* ScNi2Si3 in No. 139: r2SCAN meta-GGA modulus of rigidity (G) 84 GPa, modulus of elasticity 212 GPa